O-site F in amorphous Ga-Zn mixed oxide ([Ga]:[Zn] = 1:2), at an O site originally bonded to Zn at 1.95 Å, Zn at 1.97 Å, Zn at 2.00 Å, Zn at 2.02 Å by HISS (remark: a learned potential made the glass; not checked against measurements; one site in one model; includes a lasting rearrangement of the glass) => energy change on filling the oxygen vacancy from ½F2 (charge 0 before and +1 after, Fermi level at the conduction band edge, negative if favourable) -5.24 eV, energy change on filling the oxygen vacancy from ½F2 (charge +2 before and +1 after, Fermi level at the conduction band edge, negative if favourable) -6.47 eV
otherwise H-covered Si(111), band of the Si-H stretch of SiH bonded to three Si (2 modes per cell) at the reacting site after the step SiHCl3(g) → SiHCl2* + Cl* (at two neighbouring top atoms (bare Si and bare Si)), 1.2 nm² cell by PBEsol (remark: not checked against measurements; the product may have lower forms; rough, from few k-points) => sum of the two in-plane components of the infrared intensity per cell 2.2 km/mol
gaseous IrMe(CO)3, name: tricarbonyl(methyl)iridium by binary-encounter-Bethe (BEB) theory on G0W0 levels//ωB97X-D3(BJ) (remark: not checked against measurements) => ionization rate constant Kiz for Maxwellian electrons at Te = 2 eV 7.2e-16 m³/s, ionization rate constant Kiz for Maxwellian electrons at Te = 3 eV 4.8e-15 m³/s, ionization rate constant Kiz for Maxwellian electrons at Te = 5 eV 2.7e-14 m³/s, ionization rate constant Kiz for Maxwellian electrons at Te = 10 eV 1.3e-13 m³/s
(111) face of TiN with NH filling all positions of the missing next nitrogen layer, surface N atom (bonded to H and 3 Ti, and to B of the adsorbate; donating 2 H bonds to N; 0.2 Å above the adsorbate-free surface's top heavy atom) beside intact adsorbed BF3, coverage 1.08 per nm² by r2SCAN on r2SCAN+rVV10 geometries (remark: an idealized termination) => atoms-in-molecules (AIM) charge on N in the ground state -1.75 e, QTAIM charge of N in the presence of the core hole, including the hole's charge -1.50 e
(10-10) facet of β-Si3N4, bare before replacement of 2 N by 3 O at 6.0 nm⁻², recoil ejection of Si from the surface, kick along the outward normal to the Si atom, which has 4 Si-O bonds to the surface and lies 2.42 Å below the highest atom, 1.32 nm² cell at 0 K by r2SCAN+rVV10 on r2SCAN geometries (remark: not checked against measurements) => unrelaxed binding energy of Si (cost of removal as a neutral atom, all atoms fixed) 20.86 eV
bare (-111)-oriented monoclinic ZrO2 surface, ordered monolayer of the phosphonic acid C11H23O3P (R-PO(OH)2 → RPO3H* + H*, R = undec-10-enyl, H* on a surface anion), 4.51 molecules per nm², 2 per cell by optB88-vdW on rev-vdW-DF2 geometries (remark: this kind of calculation missed its lab check; such changes were mostly too negative; a proton has passed between the heads, so the equation gives their average form) => WF shift vs. uncoated substrate (flat-band vacuum-level step) -0.79 eV
W (Im-3m), free-standing 1.12 nm thick (110) film, 5 atomic layers, with 7 F atoms/nm² adsorbed in an ordered layer on the top face, 300 K, current along [001] by RPBE on rescaled r2SCAN geometries (remark: not checked against measurements) => ballistic conductance per unit width for a Fermi level shift of -0.2 eV 13.4 G₀/nm, ballistic conductance per unit width for a Fermi level shift of -0.1 eV 13.4 G₀/nm, ballistic conductance per unit width for a Fermi level shift of +0.1 eV 14.8 G₀/nm, ballistic conductance per unit width for a Fermi level shift of +0.2 eV 15.9 G₀/nm
bare, unpassivated (110) GaAs, Xe atom (no bond to the surface) of reacted XeF2 (split into Xe (with no bond to the surface), F (on Ga) and F (on As)), coverage 0.74 per nm² by HSE06 ΔSCF on r2SCAN+rVV10 geometries (remark: its lab check passed, but had no case like this; other products may be lower) => binding energy Eb of the xenon 3d5/2 level with respect to the vacuum level of the surface without adsorbates (calibrated to one measured line) 675.14 eV
gaseous Ti(NHtBu)(OMe)3, name: (tert-butylamido)trimethoxotitanium by binary-encounter-Bethe (BEB) theory on G0W0 levels//ωB97X-D3(BJ) (remark: not checked against measurements) => total electron-impact ionization cross section at 70 eV 33.1 Å², total electron-impact ionization cross section at 100 eV 32.7 Å², total electron-impact ionization cross section at 200 eV 26.4 Å², total electron-impact ionization cross section at 500 eV 15.8 Å², total electron-impact ionization cross section at 1000 eV 9.61 Å²
molybdenum substituted on the Cu sublattice at the symmetric (112)[1-10] tilt grain boundary in θ-CuAl2, 1.21 solute atoms per nm² by LAK + Landauer transport (remark: the same calculation in r2SCAN missed its lab check on pure metals' clean boundaries; may include another fault beside the boundary; a lower structure may exist; may not be converged) => impurity-induced excess boundary resistance (resistance × area) 0.323 fΩ m², specific resistance 0.936 fΩ m², mean electron reflection probability 47.7 %, Landauer conductance per unit area 0.5097 ×10¹⁵ S/m²
B1 MgO, substitutional Li impurity at the Mg site, charge 0, spin 1/2, about C4v symmetry, nucleus: Mg with 6 O at 2.01 to 2.21 Å, 2.21 Å from the atom with the most spin by DD-PBE0 on HSE06 geometries (remark: HSE06, which gave the structure, may spread the hole too far; the isotropic part lacks core polarization) => A_iso(²⁵Mg) 6.29 MHz, anisotropic ²⁵Mg hyperfine coupling constant b (A∥ = a + 2b) -0.80 MHz
Nb-doped rutile GeO2 (P42/mnm) with 2.08% of the Ge sites substituted (7.5×10²⁰ cm⁻³), periodic array of neutral dopants, at the undoped r2SCAN lattice, no spin-orbit coupling by TASK on r2SCAN geometries (remark: not checked against measurements) => projection of the CBM state onto Nb 0.2 %, conduction band edge spin splitting (minority minus majority) 0.007 eV
F diffusion along the Σ5 (001) twist grain boundary in bcc Mo by PBEsol (remark: the same calculation in r2SCAN missed its lab check) => fluorine interstitial migration energy in the [310] direction 0.63 eV, fluorine interstitial migration energy in the [-130] direction 0.63 eV
SiClF3 adsorbed on the Si-terminated HfSi(210) surface (b < c < a) by detailed balance with unit sticking on optB88-vdW//rev-vdW-DF2 (remark: the same calculation in rev-vdW-DF2 missed its lab check on binding energies) => common logarithm of the desorption rate coefficient k_des in s⁻¹ at 200 °C 10.9, common logarithm of the desorption rate coefficient k_des in s⁻¹ at 300 °C 11.7, common logarithm of the desorption rate coefficient k_des in s⁻¹ at 400 °C 12.2
conversion of Mo(NH2)Br3* and H* to Mo(NH2)Br2* and HBr* on the mixed Mo–N termination of β-Mo2N(001) by RPBE//rev-vdW-DF2 (remark: the path's real top is probably higher; only an estimate, as no saddle converged) => activation energy relative to the separately adsorbed reactants 2.34 eV
Mg at the Σ9 symmetric tilt grain boundary with [1-10] tilt axis and (114) habit plane in fcc Cu, substituting for Cu 3.2 Å from the boundary plane, one solute atom per 1.08 nm² by r2SCAN (remark: this method missed its lab check) => solute segregation energy, referenced to a substitutional site in bulk Cu (negative values favour segregation) 0.03 eV
Nb(110) + 9.8 O/nm² (adsorbed on the bare surface), removal of one surface atom as NbO2(g), 0.92 nm² cell by rev-vdW-DF2//r2SCAN+rVV10 (remark: not checked against measurements; an upper bound) => lowest removal energy found among the sites, with any ligands supplied by the surface 7.16 eV
a-Ga-Zn-O (cation ratio Ga:Zn = 2:1), Ga atom (with a share of the trapped electrons; neighbours O at 1.91, 1.93 and 1.94 Å; nearest metal Ga at 2.65 Å; 1.49 Å from the defect) at an O vacancy (charge 0; the missing O was bonded to 2 Ga and 1 Zn; nearest metals Ga at 1.4 Å, Ga at 1.5 Å, Zn at 2.1 Å, Zn at 3.1 Å and Ga at 3.1 Å) by r2SCAN (remark: a learned potential made the glass) => increase in s-electron count within the atomic sphere relative to the same atom without the defect 0.08
bare (100) surface of Si0.5Ge0.5, p(2×2) reconstructed with tilted dimers, etch step CCl4(g) → CCl2 (near the surface, with no covalent bond to it) + Cl (on 1 Ge) + Cl (on 1 Si) (CCl4 breaking its C-Cl bond), 1.22 nm² cell by r2SCAN+rVV10 (remark: not checked against measurements; one random arrangement of the alloy) => energy of the same dissociation from the separated reactants to its lowest product found, which may be bonded otherwise than in the equation -3.64 eV
Nb_2 supported on non-terminated Ge(100) with a p(2×2) buckled-dimer structure, lowest flat-lying form by r2SCAN+rVV10 (remark: may include a change of the surface itself) => shortest Nb-Nb distance in the cluster 2.31 angstrom, closest contact with a surface Ge atom 2.68 angstrom, net Bader charge of the cluster 1.55 e, Hirshfeld-partitioned net spin moment on the supported cluster 0.0 μ_B, energy to detach the cluster from the support with its shape held frozen (positive if bound) 7.78 eV
aqueous conversion of [Fe(C4H2O4)(H2O)4]⁺ (octahedral, sextet, ligand bound by 2 carboxyl O) to [Fe(C4H3O4)(OH)(H2O)4]⁺ (octahedral, sextet, ligand bound by 1 carboxyl O, protonated at carboxyl O), balanced by liquid water; ligand, in any protonation state: maleate by ωB97M-V/SMD//B3LYP-D4 with 12 explicit outer waters and a learned potential's vibrations (remark: not checked against measurements; unsure by about 10 kJ/mol) => standard free energy change ΔG° at 25 °C 27.0 kJ mol⁻¹
oxygen diffusion along the Σ11 (113)[1-10] symmetric tilt grain boundary in face-centered cubic gold by RPBE (remark: the same calculation in r2SCAN missed its lab check) => activation energy Q for diffusion parallel to [1-10], incl. any defect formation 0.40 eV, activation energy Q for diffusion parallel to [33-2], incl. any defect formation 0.51 eV, activation energy in the easiest direction minus the bulk value -0.17 eV, Qgb,min − Q_bulk + E_seg -0.36 eV
clean Rh(111), band of the symmetric Rh-Si stretch of SiH bonded to three Rh (one mode per cell) at the reacting site before the step SiH3* → SiH2* + H* (earlier: SiH4 dissociates at its bond to H), 1.0 nm² cell by r2SCAN+rVV10 (remark: two H had left the Si atom beforehand, which the equation doesn't show) => average length of the stretching bonds 2.281 angstrom, Cartesian spring constant between the bonded atoms along the internuclear axis 8.6 eV/Å²
monoclinic HfO2 (P21/c), C on O's site next to La on Hf's site, on the O site with 4 Hf neighbours at a mean 2.20 Å, net spin 0 μB at charge -1 and 1 μB at charge -2, in a metastable form at charge -2 by r2SCAN => generalized coordinate change ΔQ, charge states -1/-2 5.69 amu^½ Å, max. atomic displacement, -1/-2 0.53 angstrom
Si at the Σ = 9 (114)[1-10] symmetric tilt grain boundary in fcc Ir, 0.8 solute atoms per nm² by r2SCAN (remark: this method missed its lab check; a lower structure may exist) => segregation energy at the most stable site, relative to the most stable site in bulk Ir (negative = bound) -0.89 eV
HfN (Fm-3m, No. 225), C interstitial migration, at rest C takes a site of N and pushes that atom out, under 1 bar each of CH4 and H2, as if the solution stayed dilute and no compound formed by RPBE + harmonic transition-state theory on rescaled r2SCAN geometries and vibrations (remark: not checked against measurements; reaching this path from the most stable site may cost more) => log₁₀[Φ/(atoms m⁻¹ s⁻¹)] at 100 °C -69.6, log₁₀[Φ/(atoms m⁻¹ s⁻¹)] at 400 °C -26.2, log₁₀[Φ/(atoms m⁻¹ s⁻¹)] at 800 °C -5.8
HfZrO4 (Pc), F on O's site next to W on Hf's site, polar orthorhombic phase, Hf and Zr in alternate (001) planes, charge 0, spin 3/2, on the O site with 2 Hf and 1 Zr at a mean 2.11 Å, about C1 symmetry, nucleus: W with 5 O at 2.04 to 2.16 Å and 1 F at 2.20 Å, part of the defect and with the most spin by HSE06 (remark: transition-metal guests' couplings missed their lab check; much of the isotropic part may be the PAW potential's error; the PAW potential made test molecules' isotropic parts too large; the orbital term is left out, and may be large; the isotropic part lacks core polarization; in a test radical the isotropic part was over 25% off the all-electron value) => ¹⁸³W Fermi contact coupling a_iso -142 MHz
oxygen interstitial (O_i) in a-In-Ga-Zn-O with In:Ga:Zn = 1:1:2, at a site where it rests at charge 0 as a peroxide ion, with O bonded to Ga at 1.97 Å, Ga at 2.05 Å, and O bonded to Ga at 1.92 Å, Zn at 1.95 Å, Fermi level at the conduction band minimum, against ½O2 by HSE06 (remark: a learned potential made the glass; not checked against measurements, and a related check on crystals missed; one site in one model; includes a lasting rearrangement of the glass) => formation energy in charge state -2 -1.03 eV
TiSi2 (Cmcm, No. 63), substitutional Os impurity at the Ti site by PBEsol on r2SCAN geometries (remark: not checked against measurements) => Os impurity formation energy, referenced to bulk Os and bulk Ti 2.86 eV
shorted FeCAP made of (001)-oriented Pca21 Hf0.5Zr0.5O2 and (111)-oriented, titanium-terminated TiN electrodes, 8 cation planes thick, ordered alloy, rock-salt TiN strained to fit the film, abrupt single-domain model, polarization counted from cubic fluorite, with Hf in place of all the outermost cations at its top interface, polarized toward the top interface by PBEsol on r2SCAN+rVV10 geometries (remark: not checked against measurements) => out-of-plane electric field in the film (negative when opposite to the polarization) 0.7 MV/cm
post-reaction complex for the gas-phase ligand metathesis InHF2 + SiH4 → InH2F + SiH3F, singlet by PBE0-D3(BJ)//ωB97X-D3(BJ) (remark: not checked against measurements) => enthalpy relative to the separated reactants at 298 K -105.5 kJ mol⁻¹
one Rh atom on a free-standing octahedral (1T) ZrS2 monolayer missing one S atom from the upper face and a nearest S atom from the lower face by HSE06+rVV10 on r2SCAN+rVV10 geometries (remark: not checked against measurements; the empty opening is metastable; assumes that the spin changes freely; leaving the opening costs more) => penetration barrier through the sheet from the most stable site 1.37 eV